Compound; Symmetry; Case; Method; Remark; Result
Ba2SI2; Ibam; -; optB86b-vdW; doubtful; hole mass (harmonic mean over directions) 2.671 m_e
cadmium zirconate; R3c; +1% biaxial strain in the (10-10) plane; AM05; -; "hole mass (harmonic mean over directions) 2.144 m_e; energy relative to the unstrained cell 1.971 meV/atom; mean in-plane stress, positive in tension 2.377 GPa"
TiZnCu2S4; Pmn21; -; GGA-PBE; -; hole mass (harmonic mean over directions) 0.901 m_e
cubic K2SiF6; Fm-3m; -; PBEsol+D3; doubtful; hole mass (harmonic mean over directions) 4.667 m_e